Simulation summary

r2SCAN+rVV10 run on amorphous Al61Si25Ti14 oxide (remark: a learned potential made the glass) finished: mass density = 3.04 g/cm³